one-shot HSE06 on r²SCAN+rVV10 orbitals and geometries gives a substrate-free film of 7 cation layers cut parallel to (0001) from a wurtzite-type AlN crystal (P63mc) (2×2 slab, 3 OH⁻ on the positive face and 3 H⁺ on the negative face, 1 Lu on the Al sublattice per 33 Å² cell, in the outermost cation layer next to the H⁺-covered face) (remark: not checked against measurements) a solution energy (taking up rock-salt LuN and giving off wurtzite AlN) of 2.179 eV per Lu. LDA on r²SCAN+rVV10 geometries predicts that a free-standing (110) film of 6 cation layers cut from rutile (P42/mnm) TiO2 (2×1 cell, bare, doped with 2 Lu for Ti and 1 O vacancy per 38 Å² cell, dopants in the second cation layer) (remark: not checked against measurements) has a solution energy (taking up bixbyite Lu2O3 and giving off rutile TiO2) of 0.762 eV per Lu and a change in vacuum-level offset upon doping (face nearer the dopants minus far face) of 0.31 eV.